{"formula": "Li4TaO5", "sg": "I4/m, no. 87", "xc": "DFT-r2SCAN", "modulus of rigidity (G) [GPa]": 66.1, "E [GPa]": 160, "ν": 0.21, "ρ [g/cm³]": 5.31, "bulk modulus (K) [GPa]": 85.1, "Ranganathan–Ostoja-Starzewski anisotropy index": 0.83}
{"formula": "La3Pt2", "sg": "R-3, no. 148", "xc": "DFT-r2SCAN", "modulus of rigidity (G) [GPa]": 12.4, "E [GPa]": 34.9, "ν": 0.41, "ρ [g/cm³]": 9.59, "bulk modulus (K) [GPa]": 63.7, "Ranganathan–Ostoja-Starzewski anisotropy index": 0.24}
{"formula": "Nd2OSeF2", "sg": "P6_3/m, no. 176", "xc": "DFT-r2SCAN", "modulus of rigidity (G) [GPa]": 47.8, "E [GPa]": 122, "ν": 0.27, "ρ [g/cm³]": 6.52, "bulk modulus (K) [GPa]": 88.8, "Ranganathan–Ostoja-Starzewski anisotropy index": 0.10}
{"formula": "Sc2FeIn8", "sg": "P4/mmm", "xc": "DFT-r2SCAN", "modulus of rigidity (G) [GPa]": 29.8, "E [GPa]": 77.7, "ν": 0.30, "ρ [g/cm³]": 7.29, "bulk modulus (K) [GPa]": 66.1, "Ranganathan–Ostoja-Starzewski anisotropy index": 0.15}
{"formula": "NiVSe4", "sg": "Cm", "xc": "r2SCAN+rVV10", "modulus of rigidity (G) [GPa]": 18.3, "E [GPa]": 47.8, "ν": 0.31, "ρ [g/cm³]": 5.95, "bulk modulus (K) [GPa]": 36.9, "Ranganathan–Ostoja-Starzewski anisotropy index": 2.9}
{"formula": "La3Fe2", "sg": "C2/m, no. 12", "xc": "DFT-r2SCAN", "modulus of rigidity (G) [GPa]": 12.0, "E [GPa]": 31.8, "ν": 0.32, "ρ [g/cm³]": 6.27, "bulk modulus (K) [GPa]": 30.0, "Ranganathan–Ostoja-Starzewski anisotropy index": 0.54}
{"formula": "Y2NiRuAl", "sg": "Imm2", "xc": "DFT-r2SCAN", "modulus of rigidity (G) [GPa]": 32.2, "E [GPa]": 87.5, "ν": 0.36, "ρ [g/cm³]": 6.24, "bulk modulus (K) [GPa]": 103, "Ranganathan–Ostoja-Starzewski anisotropy index": 1.0}
{"formula": "Pr3Rh4Sn13", "sg": "Pm-3n", "xc": "DFT-r2SCAN", "modulus of rigidity (G) [GPa]": 50.2, "E [GPa]": 127, "ν": 0.27, "ρ [g/cm³]": 8.46, "bulk modulus (K) [GPa]": 91.6, "Ranganathan–Ostoja-Starzewski anisotropy index": 0.05}